{"compound": "amorphous In-Ga-Zn-O (In:Ga:Zn = 1:3:6)", "system": "O atom (bonded to 1 In and 3 Zn; 3.68 Å from the defect) at an O vacancy holding one H (charge -1; as H on metal; the missing O was bonded to 1 In, 1 Ga and 2 Zn; nearest metals Ga at 1.9 Å, Zn at 2.0 Å, Zn at 2.3 Å, In at 2.9 Å and Zn at 3.5 Å)", "method": "HSE06 on r2SCAN geometries", "remark": "such values missed their lab check; a learned potential made the glass; it may ionize in a larger cell; metals trap two of the electrons, and in HSE06 such forms are almost never as stable as charge +1", "C_Q(¹⁷O) [MHz]": -2.60}
{"compound": "amorphous Ga-Zn oxide (Ga:Zn = 1:5)", "system": "O atom (bonded to 1 Ga and 3 Zn; 3.49 Å from the defect) at an O vacancy holding one H (charge -1; as H on metal; the missing O was bonded to 4 Zn; nearest metals Zn at 1.7 Å, Zn at 2.1 Å, Zn at 2.2 Å, Zn at 2.7 Å and Ga at 3.1 Å)", "method": "LAK on r2SCAN geometries", "remark": "such values missed their lab check; a learned potential made the glass; it may ionize in a larger cell; metals trap two of the electrons, and in HSE06 such forms are almost never as stable as charge +1; the sign means little, as η is near 1", "C_Q(¹⁷O) [MHz]": -1.54}
{"compound": "amorphous In-Ga-O with In:Ga = 3:1", "system": "O atom (bonded to 2 In and 1 Ga; 3.21 Å from the defect) at an O vacancy (charge +2; the missing O was bonded to 3 In and 1 Ga; nearest metals In at 2.4 Å, In at 2.4 Å, In at 2.7 Å, Ga at 3.0 Å and Ga at 3.5 Å)", "method": "LAK on r2SCAN geometries", "remark": "such values missed their lab check; a learned potential made the glass; includes a lasting rearrangement of the glass", "C_Q(¹⁷O) [MHz]": 4.85}
{"compound": "amorphous Ga-Zn-O with Ga:Zn = 1:1", "system": "O atom (bonded to 2 Ga and 1 Zn; 2.98 Å from the defect) at an O vacancy holding one H (charge +1; as H on metal; the missing O was bonded to 3 Ga; nearest metals Ga at 1.7 Å, Ga at 2.0 Å, Ga at 2.7 Å, Zn at 3.2 Å and Zn at 3.2 Å)", "method": "LAK on r2SCAN geometries", "remark": "such values missed their lab check; a learned potential made the glass", "C_Q(¹⁷O) [MHz]": 4.55}